r2SCAN solubilities by mass action, with pair-diffusion equations predicts that 60 nm of P-doped Ge (1×10²⁰ cm⁻³) on Ga-doped Ge (1×10¹⁶ cm⁻³) annealed at 750 °C for 15 s has an active dopant concentration at zero depth of 5.73 10¹⁹ cm⁻³.

VASP (r2SCAN) with the Fermi model gives an annealed (700 °C, 0.004 s) Ge stack of 60 nm with As at 1×10²⁰ per cm³ atop a substrate with Ga at 1×10¹⁷ per cm³ an active dopant concentration at zero depth of 1.85 10¹⁹ cm⁻³.

r2SCAN solubility by mass action in a pair-diffusion simulation predicts that an annealed (1188 °C, 0.001 s) Si stack of 32 nm with P at 4×10²⁰ per cm³ atop a substrate with In at 5×10¹⁷ per cm³ has an active dopant concentration at zero depth of 26.8 10¹⁹ cm⁻³.

r2SCAN solubility by mass action in a pair-diffusion simulation predicts that Si wafer with 5×10¹⁸ atoms/cm³ B in the bulk and 1×10²¹ atoms/cm³ P initially in the top 32 nm after a 1180 °C, 0.001 s drive-in has an active dopant concentration at zero depth of 27.7 10¹⁹ cm⁻³.